Formula; Space group; Method; Remark; Enthalpy of formation [eV per atom]; measured
monoclinic SnCd3Ga2O8; Cm; PBEsol; -; -1.39; -
cubic KBr; Pm-3m; rSCAN; -; -2.00; KBr (Fm-3m): formation enthalpy -394 kJ/mol (298 K)
K2AuYCl6; Fm-3m; PET-OMat-S (machine-learned potential); -; -1.81; -
orthorhombic InB2As3; Fmm2; SevenNet-0 (machine-learned potential); doubtful: it includes the strain energy of another functional's geometry; 0.42; -
hexagonal Ti2TaC3; P-6m2; PBE; doubtful: it includes the strain energy of another functional's geometry; -0.62; -
Ca4V2O9; P63/m; PBE+U; -; -3.02; -
rhombohedral GaSc2Y2N5; R3m; PBEsol; doubtful: it includes the strain energy of another functional's geometry; -1.54; -
Pd4B3; C2/c; PBEsol; -; -0.11; -